First-principles data

- Na2Ba6Mn2Ta2O17 [P-3m1]: r2SCAN+U calculated energy band gap 2.21 eV
- C12H10CdCl2N2O6 [P21/c]: HSE calculated energy band gap 4.60 eV
- Ca<sub>3</sub>LiO<sub>6</sub>Sb [R-3c]: HSE calculated energy band gap 5.48 eV
- FeLiO<sub>8</sub>S<sub>2</sub> [P2<sub>1</sub>]: HSE calculated energy band gap 3.50 eV